Simulation summary

With transition-state theory on r2SCAN+rVV10, we obtain for the reaction RuO4 → RuO3* + O* at a full inhibitor layer of trimethoxy(phenyl)silane (bound by SiPh(OMe)3 → SiC8H11O2* + CH3O*; 1.1 per nm²), less one molecule per cell, on bare TiN(100) (1.78 nm² cell, gas at 10 Pa) (remark: not checked against measurements; an unconfirmed saddle; other bonds change too; with estimated vibrations) a log10 of the rate constant of the reverse reaction in s⁻¹ at 250 °C of -5.7 and a log10 of the probability of reaction per gas-surface collision at 250 °C of 0.0. Calculations on the reaction WCl5 → WCl4* + Cl* at a full inhibitor layer of butanethiol (bound by BuSH → C4H9* + S* + ½ H2; 2.7 per nm²) on clean (110) surface of tungsten (1.48 nm² supercell, gas pressure 10 Pa) with transition-state theory on rev-vdW-DF2//r2SCAN+rVV10 (remark: not checked against measurements; from a constrained structure, not a true saddle; the inhibitors move aside, over an unknown barrier; the rate leaves out the wait in a deeper state, so may be far too fast; the top may be a constrained point on the way into the layer; with estimated vibrations) yield a log10 of the rate constant of the reverse reaction in s⁻¹ at 400 °C of 1.5. Calculations on the reaction [C5H9O2]* + HfCp(NMe2)3 → NMe2* + [C5H9O2]Hf(C5H5)(NMe2)2* (HfCp(NMe2)3 = (cyclopentadienyl)tris(dimethylamido)hafnium) at a full inhibitor layer of pivalic acid (bound by tBuCOOH + OH* → C5H9O2* + H2O; 3.3 per nm²), less one molecule per cell, on a-HfO2 slab with 6.7 surface OH per nm² (1.19 nm² supercell, gas pressure 10 Pa) with transition-state theory on rev-vdW-DF2//r2SCAN+rVV10 (remark: not checked against measurements; a product has no bond to the surface, and might desorb; an unconfirmed saddle; one patch of a glass that a learned potential made; with estimated vibrations) yield a log10 of the rate constant of the reverse reaction in s⁻¹ at 250 °C of -5.2. Calculations on the reaction Ru(dmpd)2 → C14H21Ru* + H* (by C-H scission; Ru(dmpd)2 = bis(2,4-dimethylpentadienyl)ruthenium) at a full inhibitor layer of butanethiol (bound by BuSH → C4H9S* + ½ H2; 5.7 per nm²), less one molecule per cell, on bare Ru(0001) (1.57 nm² cell, gas at 10 Pa) with transition-state theory on rev-vdW-DF2//r2SCAN+rVV10 (remark: not checked against measurements; a product has no bond to the surface, and might desorb; an unconfirmed saddle; with estimated vibrations) yield a log10 of the rate constant of the reverse reaction in s⁻¹ at 250 °C of -7.0. Calculations on the reaction MoO2Cl2 → MoO2Cl* + Cl* at a full inhibitor layer of bis(dimethylamino)dimethylsilane (bound by SiMe2(NMe2)2 → SiC6H17N2* + ½ H2; 1.2 per nm²), less one molecule per cell, on clean (111) surface of platinum (1.67 nm² supercell, gas pressure 10 Pa) with transition-state theory on rev-vdW-DF2//r2SCAN+rVV10 (remark: not checked against measurements; with estimated vibrations) yield a log10 of the rate constant of the reverse reaction in s⁻¹ at 400 °C of 10.8 and a log10 of the gross forward rate per site in s⁻¹ at 400 °C, not corrected for the reverse reaction of 4.2. Calculations on the reaction RuO4 → RuO3* + O* on molybdenum (110) surface with an ordered (2×1) oxygen adlayer in three-fold hollows at half-monolayer coverage (1.12 nm² supercell, gas pressure 10 Pa) with transition-state theory on rev-vdW-DF2//r2SCAN+rVV10 (remark: this method missed its lab check on sticking probabilities; a higher saddle may lie on the way; other bonds change too) yield a log10 of the rate constant of the reverse reaction in s⁻¹ at 250 °C of 11.9. Calculations on the reaction OH* + pyrrole → NC4H4* + H2O on a-Al2O3 slab with 7.2 surface OH per nm² (1.11 nm² supercell, gas pressure 10 Pa) with transition-state theory on optB88-vdW//r2SCAN+rVV10 (remark: r2SCAN+rVV10 missed its lab check on sticking probabilities; one patch of a glass that a learned potential made; other bonds change too; the slab has a lower form) yield a log10 of the rate constant of the reverse reaction in s⁻¹ at 250 °C of 12.4 and a log10 of the probability of reaction per gas-surface collision at 250 °C of -10.4. With transition-state theory on optB88-vdW//r2SCAN+rVV10, we obtain for the reaction MoCl5 → MoCl4* + Cl* at a full inhibitor layer of acetic acid (bound by AcOH → C2H3O2* + ½ H2; 6.7 per nm²) on clean (111) surface of copper (1.48 nm² supercell, gas pressure 10 Pa) (remark: not checked against measurements; the inhibitors move aside, over an unknown barrier; with estimated vibrations) a log10 of the rate constant of the reverse reaction in s⁻¹ at 400 °C of 4.4. Calculations on the reaction O-H* + Hf(NMe2)4 → O-Hf(NMe2)3* + HNMe2 (Hf(NMe2)4 = tetrakis(dimethylamido)hafnium) at a full inhibitor layer of 1,2,4-triazole (bound by triazole + OH* → C2H2N3* + H2O; 3.4 per nm²), less one molecule per cell, on a-SiO2 slab with 4.1 surface OH per nm² (1.45 nm² supercell, gas pressure 10 Pa) with transition-state theory on r2SCAN+rVV10 (remark: not checked against measurements; from a constrained structure, not a true saddle; one patch of a glass that a learned potential made; the slab has a lower form; with estimated vibrations) yield a log10 of the rate constant of the reverse reaction in s⁻¹ at 250 °C of 10.4 and a log10 of the probability of reaction per gas-surface collision at 250 °C of 0.0. With transition-state theory on r2SCAN+rVV10, we obtain for the reaction MoCp2H2 → MoH(C5H5)2* + H* (MoCp2H2 = bis(cyclopentadienyl)dihydridomolybdenum) on bare C54-TiSi2(001) slab (1.57 nm² supercell, gas pressure 10 Pa) (remark: this method missed its lab check on sticking probabilities; a higher saddle may lie on the way; a structure isn't fully relaxed; the slab has a lower form) a log10 of the rate constant of the reverse reaction in s⁻¹ at 250 °C of 9.6. With transition-state theory on HSE06-D3(BJ)//r2SCAN+rVV10, we obtain for the reaction N-H* + Hf(OtBu)4 → N-Hf(OtBu)3* + tBuOH (Hf(OtBu)4 = tetrakis(tert-butoxo)hafnium) at a full inhibitor layer of acetylacetone (enol) (bound by Hacac + NH2* → C5H7O2* + NH3; 3.4 per nm²), less one molecule per cell, on amorphous Si3N4 with 4.3 NH2 and 4.3 NH per nm² (1.16 nm² cell, gas at 10 Pa) (remark: not checked against measurements; a higher saddle may lie on the way; its edge-sharing tetrahedra may be unusually reactive; one patch of a glass that a learned potential made; the slab has a lower form; with estimated vibrations) a log10 of the rate constant of the reverse reaction in s⁻¹ at 250 °C of 12.4 and a log10 of the probability of reaction per gas-surface collision at 250 °C of -38.9. With transition-state theory on ωB97M-V//r2SCAN+rVV10, we obtain for the reaction O-H* + Hf(NMe2)4 → O-Hf(NMe2)3* + HNMe2 (with further changes of bonds; Hf(NMe2)4 = tetrakis(dimethylamido)hafnium) on a-Si2N2O with mixed termination (1.7 NH2 + 3.4 OH + 3.4 NH per nm²) (1.18 nm² supercell, gas pressure 10 Pa) (remark: r2SCAN+rVV10 missed its lab check on sticking probabilities; its edge-sharing tetrahedra may be unusually reactive; one patch of a glass that a learned potential made; other bonds change too; the slab has a lower form; with estimated vibrations) a log10 of the rate constant of the reverse reaction in s⁻¹ at 250 °C of 4.9. With transition-state theory on r2SCAN+rVV10, we obtain for the reaction [C5H7O2]* + Hf(NMe2)4 → NMe2* + [C5H7O2]Hf(NMe2)3* (Hf(NMe2)4 = tetrakis(dimethylamido)hafnium) at a full inhibitor layer of acetylacetone (enol) (bound by Hacac + OH* → C5H7O2* + H2O; 2.8 per nm²) on Cu2O(100) with bridging OH at an areal density of 5.6/nm², standing in for copper's native oxide (1.43 nm² supercell, gas pressure 10 Pa) (remark: not checked against measurements; a surface atom is drawn up, over an unknown barrier; from a constrained structure, not a true saddle; in the adsorbed product the ligand only bridges to the surface; with estimated vibrations) a log10 of the rate constant of the reverse reaction in s⁻¹ at 250 °C of 0.5. Calculations on the reaction O-H* + Ru(tmm)(CO)3 → O-Ru(CO)3(tmm·H)* (Ru(tmm)(CO)3 = tricarbonyl(trimethylenemethane)ruthenium) on amorphous RuO2 film on Ru(0001) bearing 3.8 OH/nm² (model of the native oxide on Ru) (1.57 nm² supercell, gas pressure 10 Pa) with transition-state theory on rev-vdW-DF2//r2SCAN+rVV10 (remark: this method missed its lab check on sticking probabilities; a lower path may exist; its electronic state is in doubt; one patch of a glass that a learned potential made) yield a log10 of the rate constant of the reverse reaction in s⁻¹ at 250 °C of 2.4. With transition-state theory on HSE06-D3(BJ)//r2SCAN+rVV10, we obtain for the reaction HfCp2Cl2 → Hf(C5H5)2Cl* + Cl* (HfCp2Cl2 = dichlorobis(cyclopentadienyl)hafnium) on hydroxylated m-ZrO2(-111) with 4.5 bridging OH/nm² (1.33 nm² supercell, gas pressure 10 Pa) (remark: r2SCAN+rVV10 missed its lab check on sticking probabilities) a log10 of the rate constant of the reverse reaction in s⁻¹ at 250 °C of 8.1.